* AlLiK2H6 (R-3m, no. 166), substitutional Na on the Li site, substitution level 1/4: PBE (remark: doubtful) theoretical widest band gap in the vicinity of the Fermi level 2.494 eV
* InGa2P3 (Cm), Zn substituting for Ga (site 1 of 4), 25% Zn: PBEsol theoretical widest band gap in the vicinity of the Fermi level 0.984 eV, theoretical energy of the lowest unoccupied state relative to the highest occupied state 0.000 eV
* C54 titanium disilicide(010) surface, 12.3 Å thin film: PBEsol surface energy γ 2.20 J m⁻²
* rock-salt SnP (Fm-3m), neutral P vacancy, 32-atom cell: revPBE (remark: doubtful) N(E) within ~0.4 eV of EF 0.380 states/eV per atom